We ran MACE-MPA-0 (machine-learned potential) on Ni<sub>3</sub>CoSi<sub>8</sub> (C2/m) (strained +1.2% in shear between [010] and [100]) and found that its strain energy is 0.285 meV per atom and its shear stress is 0.572 GPa.

We ran GFN1-xTB (tight binding) on Ga2AlP3 (P3m1) (+1.2% shear strain between [11-20] and [1-100]) and found that its strain energy is 0.407 meV per atom and its shear stress is 0.497 GPa.

We ran SCAN on NbAs (I41md) (-1% biaxial strain in the (110) plane) and found that its strain energy is 3.666 meV per atom and its mean in-plane normal stress in the tension-positive convention is -4.147 GPa.

When H (I4/mmm) (-2.4% uniaxial strain along [001]) is calculated with PET-MAD-S 1.6+D3(BJ) (machine-learned potential), the strain energy is 0.025 meV per atom and the uniaxial stress σ (positive in tension) is -0.044 GPa.

We ran PET-MAD-S 1.6 (machine-learned potential) on AlInTe<sub>2</sub> (R-3m) (+1.2% strain applied along the [11-20] axis) and found that its strain energy is 0.653 meV per atom and its uniaxial stress σ (positive in tension) is 0.625 GPa.

When Ni<sub>3</sub>PtCo<sub>3</sub> (R3m) (uniaxially strained by +2% along [0001], zero transverse strain) is calculated with PET-OMat-S (machine-learned potential), the strain energy is 5.138 meV per atom and the uniaxial stress σ (positive in tension) is 6.820 GPa.

When Ta2Nb4AsP5 (Imm2) (+3% uniaxial strain along [001], other dimensions held) is calculated with DFT-r2SCAN, the strain energy is 11.89 meV per atom and the uniaxial stress σ (positive in tension) is 7.971 GPa.

When PNbS<sub>4</sub> (I-4) (+1% (001) biaxial strain) is calculated with DFT-PBE, the strain energy is 0.190 meV per atom and the mean in-plane normal stress in the tension-positive convention is 0.121 GPa.

We ran optB88-vdW on cubic strontium hafnium oxide (Pm-3m) (-0.8% strain applied along the [110] axis) and found that its strain energy is 0.676 meV per atom and its uniaxial stress σ (positive in tension) is -1.949 GPa.

We ran PET-MAD-S 1.6 (machine-learned potential) on Nb<sub>3</sub>Ti<sub>2</sub>N<sub>5</sub> (C2/m) (uniaxially strained by +2% along [100], zero transverse strain) and found that its strain energy is 4.942 meV per atom and its uniaxial stress σ (positive in tension) is 7.546 GPa.

We ran DFT (LDA) on MoWO<sub>4</sub> (P-6m2) (-0.5% strain applied along the [1-100] axis) and found that its strain energy is 0.399 meV per atom and its uniaxial stress σ (positive in tension) is -2.417 GPa.

When In6PAs5 (P3m1) (+1.2% biaxial strain in the (0001) plane) is calculated with DFT-r2SCAN, the strain energy is 3.074 meV per atom and the mean in-plane normal stress in the tension-positive convention is 1.411 GPa.

We ran DFT-PBEsol on ZrSnO<sub>3</sub> (R3m) (-0.5% (0001) biaxial strain) and found that its strain energy is 0.692 meV per atom and its mean in-plane normal stress in the tension-positive convention is -1.341 GPa.

We ran MACE-MPA-0 (machine-learned potential) on GaInAs<sub>2</sub> (P3m1) (+1.6% (0001) biaxial strain) and found that its strain energy is 4.680 meV per atom and its mean in-plane normal stress in the tension-positive convention is 1.702 GPa.

We ran PET-OMat-S (machine-learned potential) on IrGe (Pnma) (+0.5% (001) biaxial strain) and found that its strain energy is 0.679 meV per atom and its mean in-plane normal stress in the tension-positive convention is 1.346 GPa.

When cubic aluminium arsenide (-4.5% (110) biaxial strain) is calculated with DFT (LDA), the strain energy is 44.89 meV per atom and the mean in-plane normal stress in the tension-positive convention is -7.269 GPa.

We ran DFT (LDA) on HfSSe (P3m1) (+2% strain applied along the [11-20] axis) and found that its strain energy is 3.542 meV per atom and its uniaxial stress σ (positive in tension) is 2.542 GPa.

When hexagonal argentous oxide (P-3m1) (+1.5% (0001) biaxial strain) is calculated with PET-MAD-S 1.6 (machine-learned potential), the strain energy is 1.637 meV per atom and the mean in-plane normal stress in the tension-positive convention is 1.197 GPa.

We ran DFT-PBEsol on tetragonal caesium lead iodide (-4.5% biaxial strain parallel to (001), zero out-of-plane strain) and found that its strain energy is 27.16 meV per atom and its mean in-plane normal stress in the tension-positive convention is -2.358 GPa.

When MoWS<sub>4</sub> (P-6m2) (+2.25% biaxial strain parallel to (0001), zero out-of-plane strain) is calculated with optB88-vdW, the strain energy is 15.35 meV per atom and the mean in-plane normal stress in the tension-positive convention is 5.677 GPa.

We ran PBE+D3(BJ) on ZrHfCl<sub>8</sub> (P-1) (-3.6% (100) biaxial strain) and found that its strain energy is 4.527 meV per atom and its mean in-plane normal stress in the tension-positive convention is -0.725 GPa.

When R8 elemental silicon (+1% (0001) biaxial strain) is calculated with RPBE, the strain energy is 2.145 meV per atom and the mean in-plane normal stress in the tension-positive convention is 1.794 GPa.

We ran DFT-PBEsol on Al4Hf3C6 (R-3m) (-0.75% biaxial strain in the (0001) plane) and found that its strain energy is 2.108 meV per atom and its mean in-plane normal stress in the tension-positive convention is -3.872 GPa.

We ran PET-OMat-S (machine-learned potential) on Zr2TaCo2Si3 (Cmc21) (+1.6% biaxial strain in the (001) plane) and found that its strain energy is 7.699 meV per atom and its mean in-plane normal stress in the tension-positive convention is 5.091 GPa.